DFT results

At the HSE06 hybrid DFT level, the (100) surface of Ge3Si (P-4m2) (ending in 2 Ge over GeSi, from the bulk band edges) shows an electron affinity χ of 3.98 eV.
According to r2SCAN+U, a (001)-oriented Co3AsO8 surface (C2/m) (a half-occupied layer of As termination above 3 O, from the bulk band edges) has an electron affinity χ of 5.34 eV.
At the HSE06 hybrid DFT level, a (1-10)-oriented C20H28N4NiO14 surface (P-1) (H termination above H2N (out of CH4ON), 2 C (out of C4H), C2H (out of C4H), CH2O (out of CH4ON), HO and N, from the bulk band edges) shows an electron affinity χ of 1.65 eV.
According to r2SCAN meta-GGA, a (010)-oriented CdGeAsP surface (Cc) (P termination above Ge, from the bulk band edges) has an electron affinity χ of 4.49 eV.
According to r2SCAN meta-GGA, a (11-20)-oriented wurtzite beryllium monoxide surface (P63mc) (BeO termination above BeO, from the bulk band edges) has an electron affinity χ of -0.89 eV. Experimentally, BeO (P63mc) has an electron affinity of 1.5 eV.
At the HSE06 hybrid DFT level, a (010)-oriented K3OCl surface (Pnma) (KCl termination above K, from the bulk band edges) shows an electron affinity χ of 0.78 eV.
According to r2SCAN+rVV10, a (10-14)-oriented SnGeTe2 surface (R-3m) (SnGeTe2 termination above SnGeTe2, from the bulk band edges) has an electron affinity χ of 3.87 eV.
According to HSE06 hybrid DFT, a (0001)-oriented PdLaSbO6 surface (P-31c) (a half-occupied layer of La termination above 3 O, from the bulk band edges) has an electron affinity χ of 1.83 eV.
According to HSE06 hybrid DFT, a (102)-oriented Co2V2O11Se2 surface (P21/m) (O termination above O, 3 O, O4Se, Co2V2O2 and Se, from the bulk band edges) has an electron affinity χ of 4.34 eV.
At the r2SCAN meta-GGA level, the (0001) surface of A-type Y2O3 (P-3m1) (ending in O over Y, from the bulk band edges) shows an electron affinity χ of 1.76 eV. In experiments on Y2O3 (Ia-3), the electron affinity is 1.84 eV.
According to r2SCAN meta-GGA, the (001) surface of Ba(PF6)F (P-1) (ending in half a plane of F over F and F, from the bulk band edges) has an electron affinity χ of 1.09 eV.
According to r2SCAN+U, the (001) surface of Mg4VO5 (I4/m) (ending in Mg4VO5 over Mg4VO5, from the bulk band edges) has an electron affinity χ of -0.14 eV.
According to HSE06 hybrid DFT, a (110)-oriented barium dysprosium niobate surface (Fm-3m) (2 O termination above Ba2DyNbO2, from the bulk band edges) (remark: 4f levels left out) has an electron affinity χ of 2.09 eV.
At the r2SCAN+rVV10 level, a (011)-oriented CuYBaSe3 surface (Cmcm) (Cu termination above Se, from the bulk band edges) shows an electron affinity χ of 4.08 eV.
According to r2SCAN+rVV10, a (001)-oriented diantimony trisulfide surface (P-1) (S termination above S and Sb, from the bulk band edges) has an electron affinity χ of 3.69 eV.
At the r2SCAN meta-GGA level, a (111)-oriented GdLa7O12 surface (I212121) (3 O termination above 3 O and 3 O, from the bulk band edges) shows an electron affinity χ of 1.44 eV.